crystal & symmetry & system & functional & calculated bandgap [eV] & expt. \\
\hline
cinnabar CdTe & P3121 & on the lattice of HgTe & HSE06@PBE & 0.92 & unstrained CdTe (β, F-43m): band gap = 1.44 eV (300 K) \\
InAlO$_3$ (indium aluminum oxide) & R3c & lattice parameters set to InGaO$_3$ values & DFT-HSE06 & 3.41 & - \\
Y-Pt-Ga compound YPt$_2$Ga$_2$ & I4/mmm & - & DFT-r2SCAN & 0.00 & - \\
MgZnSe2 & P3m1 & +2.25% uniaxial strain along [11-20], other dimensions held & DFT-PBE & 1.44 & - \\
cubic lead zirconate & - & - & DFT-PBE & 2.34 & - \\
Hg2Zn2SeSTe2 & P3m1 & - & WC & 0.00 & - \\
Cs$_3$FBr$_2$ & P-6m2 & - & HSE03 & 5.14 & - \\
beta-Si3N4 & P63/m & at 2.5 GPa & DFT (LDA) & 4.15 & Si3N4 (amorphous) at ambient pressure: band gap = 5.0 eV (approximate value) \\